Computed values

formula, case, theory, remark, Fermi contact term for ¹¹⁵In [MHz], A_min(¹¹⁵In) (hyperfine principal value of smallest magnitude) [MHz], middle eigenvalue of the In-115 hyperfine matrix (ordered by magnitude) [MHz], principal ¹¹⁵In hyperfine coupling constant of greatest magnitude [MHz]
amorphous InGaZnO_x (In/Ga/Zn molar ratio 3/2/1), "In atom (neighbours O at 2.14, 2.14, 2.19, 2.19, 2.25 and 2.29 Å; nearest metal Ga at 3.20 Å; 4.66 Å from the defect) at an O vacancy (charge +1; the missing O was bonded to 1 In and 2 Ga; nearest metals Ga at 1.8 Å, Ga at 2.1 Å, In at 2.6 Å, Ga at 3.3 Å and Zn at 3.6 Å)", HSE06 on r²SCAN geometries, not checked against measurements; a learned potential made the glass; it may ionize in a larger cell; this method's Ga and In couplings were 30 to 70% too small in two measured radicals; the isotropic part lacks core polarization; this form is never the stable one in HSE06, 117, 115, 115, 121
amorphous indium gallium oxide with an atomic In:Ga ratio of 1:2, "In atom (neighbours O at 2.05, 2.11, 2.13, 2.13, 2.16 and 2.39 Å; nearest metal Ga at 3.10 Å; 4.7 Å from the defect) at an O vacancy holding one H (charge 0; as H on metal; the missing O was bonded to 2 In and 1 Ga; nearest metals Ga at 1.8 Å, In at 2.2 Å, In at 2.3 Å, Ga at 3.0 Å and Ga at 3.4 Å)", LAK on r²SCAN geometries, not checked against measurements; a learned potential made the glass; the isotropic part lacks core polarization; this form is never the stable one in HSE06, 48.4, 45.9, 46.2, 53.1
amorphous InGaZnO_x (In/Ga/Zn molar ratio 3/1/2), "In atom (neighbours O at 2.09, 2.17, 2.25 and 2.31 Å; H at 2.09 Å; nearest metal In at 2.94 Å; 1.97 Å from the defect) with the most spin in its sphere at an O vacancy holding one H (charge 0; as H on metal; the missing O was bonded to 3 In and 1 Ga; nearest metals In at 2.0 Å, Ga at 2.1 Å, In at 2.2 Å, In at 2.3 Å and Zn at 3.2 Å)", HSE06 on r²SCAN geometries, not checked against measurements; a learned potential made the glass; it may ionize in a larger cell; this method's Ga and In couplings were 30 to 70% too small in two measured radicals; the isotropic part lacks core polarization; this form is never the stable one in HSE06, 2465, 2400, 2402, 2592
amorphous-phase InGaZnO4, "In atom (neighbours O at 2.04, 2.13, 2.19, 2.20 and 2.24 Å; nearest metal Ga at 3.13 Å; 2.39 Å from the defect) at an O vacancy (charge +1; the missing O was bonded to 1 In, 1 Ga and 2 Zn; nearest metals Ga at 1.9 Å, Zn at 2.3 Å, In at 2.4 Å, Zn at 2.4 Å and In at 3.6 Å)", LAK on r²SCAN geometries, not checked against measurements; a learned potential made the glass; it may ionize in a larger cell; the isotropic part lacks core polarization; this form is never the stable one in HSE06, 119, 113, 114, 132
amorphous In-Zn oxide (In:Zn = 1:5), "In atom (neighbours O at 2.08, 2.09, 2.13, 2.14 and 2.18 Å; nearest metal Zn at 2.85 Å; 5.18 Å from the defect) at an O vacancy holding one H (charge 0; as H on metal; the missing O was bonded to 2 In and 1 Zn; nearest metals In at 2.3 Å, Zn at 2.5 Å, Zn at 2.6 Å, In at 2.7 Å and In at 2.8 Å)", r2SCAN, not checked against measurements; a learned potential made the glass; the structure isn't a minimum in HSE06; this method's Ga and In couplings were 30 to 70% too small in two measured radicals; the isotropic part lacks core polarization; this form is never the stable one in HSE06, 79.5, 75.1, 75.7, 87.8
amorphous In-Ga-Zn oxide (In:Ga:Zn = 4:1:1), "In atom (neighbours O at 2.05, 2.09 and 2.14 Å; nearest metal Zn at 3.14 Å; 1.86 Å from the defect) with the most spin in its sphere at an O vacancy holding one H (charge 0; as H on metal; the missing O was bonded to 1 In and 2 Ga; nearest metals In at 1.9 Å, Zn at 2.0 Å, In at 2.4 Å, In at 2.5 Å and Ga at 3.4 Å)", HSE06 on r²SCAN geometries, not checked against measurements; a learned potential made the glass; the structure isn't a minimum in HSE06; this method's Ga and In couplings were 30 to 70% too small in two measured radicals; the isotropic part lacks core polarization; this form is never the stable one in HSE06, 3703, 3598, 3606, 3906
amorphous indium gallium oxide with an atomic In:Ga ratio of 1:5, "In atom (neighbours O at 2.04, 2.08, 2.10, 2.18 and 2.19 Å; nearest metal Ga at 2.99 Å; 4.67 Å from the defect) at an O vacancy holding one H (charge 0; as H on metal; the missing O was bonded to 1 In and 2 Ga; nearest metals Ga at 1.8 Å, Ga at 2.0 Å, In at 2.1 Å, Ga at 3.6 Å and Ga at 3.6 Å)", LAK on r²SCAN geometries, not checked against measurements; a learned potential made the glass; it may ionize in a larger cell; the isotropic part lacks core polarization; this form is never the stable one in HSE06, 171, 170, 171, 172
amorphous indium gallium oxide with an atomic In:Ga ratio of 1:1, "In atom (neighbours O at 2.14, 2.17, 2.18, 2.24, 2.27 and 2.37 Å; nearest metal Ga at 2.99 Å; 3.95 Å from the defect) at an O vacancy (charge +1; the missing O was bonded to 2 In and 1 Ga; nearest metals In at 2.1 Å, In at 2.3 Å, Ga at 3.3 Å, In at 3.4 Å and In at 3.6 Å)", r2SCAN, not checked against measurements; a learned potential made the glass; it may ionize in a larger cell; this method's Ga and In couplings were 30 to 70% too small in two measured radicals; the isotropic part lacks core polarization; this form is never the stable one in HSE06, 130, 129, 130, 132
amorphous indium gallium oxide with an atomic In:Ga ratio of 2:1, "In atom (neighbours O at 2.08, 2.08, 2.14, 2.23 and 2.24 Å; nearest metal Ga at 2.93 Å; 4.87 Å from the defect) at an O vacancy (charge +1; the missing O was bonded to 4 In; nearest metals In at 2.1 Å, In at 2.2 Å, In at 2.3 Å, In at 2.7 Å and Ga at 3.6 Å)", LAK on r²SCAN geometries, not checked against measurements; a learned potential made the glass; the isotropic part lacks core polarization; this form is never the stable one in HSE06, 75.5, 72.7, 72.9, 81.0
amorphous InGaZnO_x (In/Ga/Zn molar ratio 2/3/1), "In atom (neighbours O at 2.11, 2.12, 2.14, 2.17 and 2.27 Å; nearest metal Ga at 3.04 Å; 2.3 Å from the defect) at an O vacancy (charge +1; the missing O was bonded to 1 In, 2 Ga and 1 Zn; nearest metals Ga at 1.8 Å, Ga at 2.3 Å, In at 2.3 Å, Zn at 2.8 Å and Ga at 3.4 Å)", HSE06 on r²SCAN geometries, not checked against measurements; a learned potential made the glass; this method's Ga and In couplings were 30 to 70% too small in two measured radicals; the isotropic part lacks core polarization; this form is never the stable one in HSE06, 714, 675, 677, 791
amorphous In-Zn oxide (In:Zn = 1:1), "In atom (neighbours O at 2.12, 2.13, 2.20 and 2.21 Å; nearest metal Zn at 3.02 Å; 1.86 Å from the defect) with the most spin in its sphere at an O vacancy (charge +1; the missing O was bonded to 2 In and 1 Zn; nearest metals In at 1.9 Å, In at 2.0 Å, Zn at 2.1 Å, Zn at 3.4 Å and Zn at 3.4 Å)", r2SCAN, not checked against measurements; a learned potential made the glass; it may ionize in a larger cell; this method's Ga and In couplings were 30 to 70% too small in two measured radicals; the isotropic part lacks core polarization; this form is never the stable one in HSE06, 2938, 2870, 2872, 3073
amorphous InGaZnO_x (In/Ga/Zn molar ratio 1/1/2), "In atom (neighbours O at 2.07, 2.11 and 2.17 Å; nearest metal Zn at 2.95 Å; 1.64 Å from the defect) with the most spin in its sphere at an O vacancy (charge +1; the missing O was bonded to 1 In, 1 Ga and 2 Zn; nearest metals In at 1.6 Å, Zn at 2.3 Å, Zn at 2.5 Å, Ga at 2.7 Å and Zn at 3.5 Å)", r2SCAN, not checked against measurements; a learned potential made the glass; this method's Ga and In couplings were 30 to 70% too small in two measured radicals; the isotropic part lacks core polarization; this form is never the stable one in HSE06, 5084, 4973, 4975, 5303
amorphous In-Ga-Zn oxide (In:Ga:Zn = 2:1:2), "In atom (neighbours O at 2.09, 2.11, 2.13, 2.16 and 2.19 Å; nearest metal Zn at 3.03 Å; 4.77 Å from the defect) at an O vacancy (charge +1; the missing O was bonded to 2 Ga and 1 Zn; nearest metals Ga at 1.7 Å, Zn at 2.0 Å, Ga at 2.3 Å, Zn at 3.0 Å and In at 3.1 Å)", r2SCAN, not checked against measurements; a learned potential made the glass; it may ionize in a larger cell; this method's Ga and In couplings were 30 to 70% too small in two measured radicals; the isotropic part lacks core polarization; this form is never the stable one in HSE06, 208, 204, 204, 216
amorphous InGaZnO_x (In/Ga/Zn molar ratio 2/1/1), "In atom (neighbours O at 2.02, 2.11, 2.17, 2.17 and 2.39 Å; nearest metal In at 3.14 Å; 4.36 Å from the defect) at an O vacancy holding one H (charge 0; as H on metal; the missing O was bonded to 3 In and 1 Zn; nearest metals Ga at 1.7 Å, In at 1.8 Å, In at 2.3 Å, Zn at 2.9 Å and In at 3.6 Å)", r2SCAN, not checked against measurements; a learned potential made the glass; this method's Ga and In couplings were 30 to 70% too small in two measured radicals; the isotropic part lacks core polarization; this form is never the stable one in HSE06, 130, 127, 128, 134
amorphous indium gallium oxide with an atomic In:Ga ratio of 3:1, "In atom (neighbours O at 2.10, 2.15, 2.15 and 2.21 Å; nearest metal In at 2.90 Å; 4.79 Å from the defect) with the most spin in its sphere at an O vacancy holding one H (charge 0; as H on metal; the missing O was bonded to 2 In and 2 Ga; nearest metals Ga at 2.0 Å, In at 2.3 Å, Ga at 2.4 Å, In at 2.4 Å and Ga at 3.4 Å)", LAK on r²SCAN geometries, not checked against measurements; a learned potential made the glass; it may ionize in a larger cell; the isotropic part lacks core polarization; this form is never the stable one in HSE06, 3880, 3776, 3778, 4086
amorphous In-Ga-Zn oxide (In:Ga:Zn = 10:1:1), "In atom (neighbours O at 2.08, 2.09, 2.14, 2.26 and 2.28 Å; nearest metal In at 3.20 Å; 2.19 Å from the defect) at an O vacancy (charge +1; the missing O was bonded to 4 In; nearest metals In at 2.2 Å, In at 2.2 Å, In at 2.3 Å, In at 2.3 Å and In at 3.4 Å)", HSE06 on r²SCAN geometries, not checked against measurements; a learned potential made the glass; it may ionize in a larger cell; this method's Ga and In couplings were 30 to 70% too small in two measured radicals; the isotropic part lacks core polarization; this form is never the stable one in HSE06, 449, 429, 430, 488
amorphous InGaZnO_x (In/Ga/Zn molar ratio 1/2/1), "In atom (neighbours O at 2.14, 2.17, 2.19, 2.19 and 2.20 Å; nearest metal Zn at 3.10 Å; 1.94 Å from the defect) at an O vacancy (charge +1; the missing O was bonded to 1 In, 2 Ga and 1 Zn; nearest metals Ga at 1.8 Å, In at 1.9 Å, Ga at 2.5 Å, Zn at 2.6 Å and Ga at 3.8 Å)", HSE06 on r²SCAN geometries, not checked against measurements; a learned potential made the glass; this method's Ga and In couplings were 30 to 70% too small in two measured radicals; the isotropic part lacks core polarization; this form is never the stable one in HSE06, 1049, 1004, 1005, 1139
amorphous In-Ga-Zn oxide (In:Ga:Zn = 1:4:1), "In atom (neighbours O at 2.06, 2.11, 2.14, 2.20 and 2.24 Å; nearest metal Zn at 2.94 Å; 4.86 Å from the defect) at an O vacancy (charge +1; the missing O was bonded to 1 In and 2 Ga; nearest metals Ga at 1.5 Å, Ga at 1.8 Å, In at 2.2 Å, Ga at 3.4 Å and In at 3.4 Å)", HSE06 on r²SCAN geometries, not checked against measurements; a learned potential made the glass; this method's Ga and In couplings were 30 to 70% too small in two measured radicals; the isotropic part lacks core polarization; this form is never the stable one in HSE06, 39.8, 37.5, 37.9, 43.9
amorphous InGaZnO_x (In/Ga/Zn molar ratio 5/1/6), "In atom (neighbours O at 2.07, 2.09, 2.11, 2.17 and 2.17 Å; nearest metal Zn at 3.08 Å; 2.55 Å from the defect) at interstitial H (charge 0; as H on metal; nearest metals Zn at 1.7 Å, Zn at 2.0 Å, Zn at 2.5 Å, In at 2.6 Å and Zn at 3.0 Å)", r2SCAN, a learned potential made the glass; the structure isn't a minimum in HSE06; this method's Ga and In couplings were 30 to 70% too small in two measured radicals; the isotropic part lacks core polarization; this form is never the stable one in HSE06, -47.9, -46.7, -47.0, -49.9
amorphous InGaZnO_x (In/Ga/Zn molar ratio 5/1/3), "In atom (neighbours O at 2.13, 2.16, 2.16, 2.20, 2.24 and 2.25 Å; nearest metal Ga at 2.90 Å; 2.87 Å from the defect) at interstitial H (charge 0; as H on metal; nearest metals Zn at 1.7 Å, In at 2.7 Å, In at 2.9 Å, Zn at 2.9 Å and In at 3.5 Å)", LAK on r²SCAN geometries, a learned potential made the glass; the structure isn't a minimum in HSE06; the isotropic part lacks core polarization; this form is never the stable one in HSE06, -45.3, -43.9, -45.7, -46.4
amorphous indium zinc oxide with an atomic In:Zn ratio of 2:1, "In atom (neighbours O at 2.04, 2.12, 2.18, 2.25, 2.26 and 2.60 Å; nearest metal In at 3.14 Å; 5.74 Å from the defect) at an O vacancy (charge +1; the missing O was bonded to 1 In and 3 Zn; nearest metals Zn at 1.9 Å, Zn at 2.4 Å, In at 2.4 Å, Zn at 2.5 Å and In at 3.3 Å)", LAK on r²SCAN geometries, not checked against measurements; a learned potential made the glass; the isotropic part lacks core polarization; this form is never the stable one in HSE06, 47.6, 45.3, 45.6, 51.9
amorphous In-Zn oxide (In:Zn = 1:2), "In atom (neighbours O at 2.05, 2.12, 2.17 and 2.20 Å; nearest metal Zn at 2.93 Å; 2.05 Å from the defect) at an O vacancy (charge +1; the missing O was bonded to 1 In and 2 Zn; nearest metals Zn at 1.9 Å, Zn at 1.9 Å, In at 2.1 Å, Zn at 3.3 Å and Zn at 3.4 Å)", LAK on r²SCAN geometries, not checked against measurements; a learned potential made the glass; the isotropic part lacks core polarization; this form is never the stable one in HSE06, 560, 523, 529, 628